Simulation summary

Hf4CoAg (space group F-43m) by r2SCAN meta-GGA -> shear modulus 46 GPa, tensile modulus 124 GPa